{"compound": "Sr2CP2Cl2", "space_group": "C2/m", "system": "-3% biaxial strain in the (001) plane", "method": "DFT (PBE)", "a-axis length [Å]": 8.496, "b lattice parameter [Å]": 5.065, "cell length c [Å]": 9.081, "volumetric mass density [g/cm3]": 2.817, "mean NN distance [Å]": 2.391, "minimum distance from P to its nearest neighbors [Å]": 1.643}
{"compound": "Ni4GeSi3", "space_group": "Pm", "system": "+1.5% uniaxial strain along [100]", "method": "DFT-LDA", "density of states within about 0.2 eV of the Fermi energy [states/eV per atom]": 0.272, "energy difference ΔE with respect to the unstrained lattice [meV per atom]": 1.472, "uniaxial stress σ (positive in tension) [GPa]": 2.890}